[r2SCAN] 4H-SiC [P63mc], Al on Si's site next to B on C's site, 4H polytype, charge 0, on the C site with 4 Si at 1.89 Å and the Si site with 4 C at 1.89 to 1.90 Å, atom: Al with 3 C at 1.94 Å and 1 B at 2.30 Å, part of the defect: Bader charge of Al (ground state) = 2.22 e
[r2SCAN+rVV10] a shorted capacitor of tetragonal (P4mm) PbZr0.5Ti0.5O3 (001) between Rh-ended RhAl(001) electrodes, 17 cation planes thick, ending in (Zr,Ti)O2, ordered alloy, CsCl-type RhAl strained to fit the film, abrupt single-domain model (remark: the same calculation in HSE06 missed its lab check; the electrode is strained by up to 5.2%; carriers spilled into the film in r2SCAN+rVV10, so barriers and fields reflect a pinned band edge, not the interface): electron barrier (interface that the polarization points away from) = 1.36 eV, electron barrier (interface that the polarization points toward) = -0.11 eV, hole barrier (interface that the polarization points away from) = 1.47 eV, hole barrier (interface that the polarization points toward) = 2.94 eV
[HSE06-D3(BJ) on r2SCAN+rVV10 geometries] lone N atom on free-standing graphene missing two adjacent carbon atoms, in the landing configuration (remark: bonds of the sheet break open; the spin state depends on the k-mesh): net spin moment = 1 μB
[DD-PBE0 on HSE06 geometries] β-silicon nitride [No. 176], Se_N center, charge -2, spin 1/2, on the N site with 3 Si at a mean 1.74 Å, about C1 symmetry, nucleus: Si with 4 N at 1.71 to 1.74 Å, 3.02 Å from the atom with the most spin (remark: this charge is never the stable one): net spin on the atom (in its Voronoi cell) = 0.017 electrons
[collision theory for hard spheres 5 Å across] gas-phase ligand exchange WOF4 + Al(N(CH3)2)3 → WO(N(CH3)2)F3 + Al(N(CH3)2)2F (remark: not checked against measurements; no saddle was found, and the real rate may be far lower; the pair may be trapped as a complex): log10 of an upper bound on the rate constant in cm³ molecule⁻¹ s⁻¹ (100 °C, high-pressure limit) = -9.7, log10 of an upper bound on the rate constant in cm³ molecule⁻¹ s⁻¹ (200 °C, high-pressure limit) = -9.6, log10 of an upper bound on the rate constant in cm³ molecule⁻¹ s⁻¹ (300 °C, high-pressure limit) = -9.6, log10 of an upper bound on the rate constant in cm³ molecule⁻¹ s⁻¹ (400 °C, high-pressure limit) = -9.5
[transition-state theory on r2SCAN+rVV10] amorphous phase of TeO₂, reaction Te-O + H2O → Te-OH + H-O of one molecule with one Te-O bond, one representative site, d(Te–O) = 2.02 Å, ∠Te–O–Te = 119°, attacked Te bound to 4 O, leaving O to 2 Te (remark: not checked against measurements; a learned potential made the glass; the attacked bond doesn't fully break; no tunnelling or back reaction): log10 of the prefactor in s⁻¹ (including the zero-point term, 900 °C) = 13.6
[LAK on r2SCAN geometries] a-In-Zn-O (cation ratio In:Zn = 2:1), O atom (bonded to 4 In; 2.71 Å from the defect) at an O vacancy holding two H (charge 0; as two H on metals; the missing O was bonded to 4 In; nearest metals In at 2.1 Å, In at 2.3 Å, In at 2.4 Å, In at 2.8 Å and Zn at 3.7 Å) (remark: such values missed their lab check; a learned potential made the glass): quadrupole coupling C_Q of ¹⁷O = -1.95 MHz
[RPBE//r2SCAN+rVV10] clean Cu(100) surface after uptake of 15.8 S atoms/nm², reaction 1/2 S2(g) → S(surface), periodic surface cell, 1.01 nm² in area (remark: r2SCAN+rVV10 missed its lab check; a rebuilt layer, which a real surface needn't reach): mean reaction energy (from zero up to this coverage) = -1.07 eV, mean reaction energy (from 11.8 per nm² up to this coverage) = -0.51 eV
[PBE0-D3(BJ) on r2SCAN+rVV10 geometries] amorphous phase of Zn₂SiO₄, reaction Si-O + HCl → Si-Cl + H-O of one molecule with one Si-O bond, single site picked for low TS energy, d(Si–O) = 1.61 Å, attacked Si coordination 4 O, leaving O coordination 1 Si + 2 Zn, angles to the bond at that O = 100°, 163° (remark: the same calculation in r2SCAN+rVV10 missed its lab check on reaction energies; a learned potential made the glass; other bonds change too; the search is unsure in glasses with a metal; the molecule splits at another bond first): reaction energy (from the free gas and the empty glass, negative if favourable) = 0.81 eV
[HSE06] wurtzite ZnO [P63mc], S on O's site, charge +1, spin 1/2, about C1 symmetry (remark: this charge is never the stable one; not fully relaxed; probably depends on the cell's size; sensitive to the k-mesh): net spin on all the O atoms = 0.60 electrons, net spin on all the S atoms = 0.29 electrons, net spin on all the Zn atoms = 0.11 electrons
[BEEF-vdW on rev-vdW-DF2 geometries] bare Al(111), ordered monolayer of the phosphonic acid C4H11O3P (R-PO(OH)2 → RPO3H* + ½ H2, R = butyl), 4.15 molecules per nm², 2 per cell (remark: not checked against measurements; a thicker slab binds a little more weakly): reaction energy per molecule (from the uncoated surface and the gas, negative if favourable) = -2.48 eV
[PBEsol] SnS-type Janus monolayer SnGeS₂ having Ge–S atoms on the top face and Sn–S atoms on the bottom face, with the off-centring along the diagonal, lattice relaxed independently (remark: not checked against measurements): energy relative to the polar form = 17.76 meV per 4-atom cell
[HSE06] zircon (ZrSiO₄), Pd_Si center (remark: less sure for a partly filled d or f shell; the host's gap may be too narrow): transition level above valence band (+1/0) = 1.07 eV, transition level below conduction band (+1/0) = 5.38 eV, transition level above valence band (0/-1) = 2.17 eV, transition level below conduction band (0/-1) = 4.29 eV, transition level above valence band (-1/-2) = 3.41 eV, transition level below conduction band (-1/-2) = 3.05 eV
[r2SCAN] a-In-Zn-O (cation ratio In:Zn = 1:3), O atom (bonded to 2 In and 2 Zn; 3.23 Å from the defect) at an O vacancy (charge 0; the missing O was bonded to 1 In and 3 Zn; nearest metals In at 1.7 Å, Zn at 1.8 Å, Zn at 2.1 Å, Zn at 2.5 Å and In at 3.3 Å) (remark: such values missed their lab check; a learned potential made the glass; it may ionize in a larger cell; the sign means little, as η is near 1): quadrupole coupling C_Q of ¹⁷O = 2.16 MHz, field-gradient asymmetry η = 0.99
[HSE06] yttrium aluminum garnet (YAG), Pb_Y center (remark: a charge may not be stable; this method missed its lab check on levels): emission width at 300 K (electron capture at charge 0) = 0.70 eV
[RPBE//rev-vdW-DF2] H atom transfer from adsorbed AlHI to the Al-terminated NiAl(100) surface, leaving AlI* (remark: this method puts whole depositions too far uphill): reaction energy (each species adsorbed separately) = -0.38 eV
[r2SCAN] a-In-Zn-O (cation ratio In:Zn = 5:1), O atom (bonded to 3 In and 1 Zn; to 3 In without the defect; 3.18 Å from the defect) at interstitial H (charge -1; as H on metal; nearest metals In at 1.9 Å, In at 2.0 Å, Zn at 2.7 Å, In at 3.2 Å and In at 3.4 Å) (remark: not checked against measurements; a learned potential made the glass; usually not the lowest form at this charge; without the cell's charged background, about 0.2 eV higher per unit of positive charge; with the core hole its sign may differ): initial-state O 1s binding-energy shift (relative to its element's mean in the defect-free film) = 0.41 eV, initial-state O 1s binding-energy shift (relative to the same atom without the defect) = 0.62 eV
[LAK with a full core hole on r2SCAN geometries] Ga₂O₃ (amorphous), O atom (neighbours Ga at 1.83 Å (which has 4 O), Ga at 1.89 Å (6 O), Ga at 2.07 Å (5 O)), no defects, quench #7, broadening = 1 eV, energy calibrated to expt. ZnO peak (remark: not checked against measurements; a learned potential made the glass): peak cross-section of the O K-edge absorption (1st of 3 peaks) = 1.12 Mb, peak cross-section of the O K-edge absorption (2nd of 3 peaks) = 1.02 Mb, peak cross-section of the O K-edge absorption (3rd of 3 peaks) = 0.37 Mb
[HSE06] Sn on Ga's site with added H near the interface of amorphous Al2O3 on β-Ga2O3(-201), depth 0.5 Å in β-Ga₂O₃ (from interface 1) (remark: one site in one model; not checked against measurements): binding energy (positive if bound) relative to interstitial H 4.3 Å into the β-Ga2O3 (Fermi level at the VBM of β-Ga2O3) = 0.10 eV, binding energy (positive if bound) relative to interstitial H 4.3 Å into the β-Ga2O3 (Fermi level at mid-gap of β-Ga2O3) = 0.10 eV
[HSE06] O vacancy near the a-Al₂O₃/ZnO(112̄0) interface, distance from interface 1 into ZnO = 2.3 Å, 4 bonds to Zn (remark: one site in one model; shallow levels aren't counted): stable charge with the Fermi level at the VBM of ZnO = 2 e, stable charge with the Fermi level at the CBM of ZnO = 0.00 e
[PBEsol] SrTiO₃ (perovskite, 8 f.u.) with 1 In-for-Ti and 1 Nb-for-Ti substitutions, lowest-energy config. found, stress = 0, SG P1, pseudocubic a ≤ b ≤ c (remark: not checked against measurements; omits the quantum motion that keeps real SrTiO3 non-polar; includes local shifts around the defects): mean polar displacement of Ti along a = 0.050 Å, mean polar displacement of Ti along b = 0.054 Å, mean polar displacement of Ti along c = 0.104 Å
[HSE06] N_O near the a-HfO₂/a-InGa₃Zn₂O₈ interface, mixed Hf/Zn coordination (3 Hf, 1 Zn), 1.9 Å inside a-HfO₂ from interface 1 (remark: one site in one model; this method missed its lab check): isotropic N-14 hyperfine coupling of the atom with the most spin (charge state +2) = 30.0 MHz
[r2SCAN with a full core hole] a-Ga-Zn-O (cation ratio Ga:Zn = 2:1), O atom (of a hydroxyl; neighbours Ga at 1.84 Å (which has 4 O), Zn at 2.00 Å (4 O); H at 0.973 Å; 0.97 Å from the defect) at interstitial H (charge +1; as a hydroxyl; nearest metals Ga at 2.5 Å, Zn at 2.6 Å, Ga at 3.2 Å, Zn at 3.3 Å and Ga at 3.3 Å) (remark: such values missed their lab check; a learned potential made the glass; includes a lasting rearrangement of the glass): shift of the onset of the O K-edge absorption (relative to the same atom without the defect) = 1.18 eV, shift of the centroid of the O K-edge absorption (relative to the same atom without the defect) = 0.81 eV
[HSE06] O vacancy near the interface of HfO2/SiO2 on Si(001) (model 2), 0.6 Å into a-SiO₂ from interface 3, where SiO₂ meets HfO₂ (second interface), neighbours: 1 Hf, 1 Si (remark: one site in one model; a nearby site is lower; a lower state of another sort isn't counted; this method missed its lab check): effective correlation energy U (charge +1) = -0.03 eV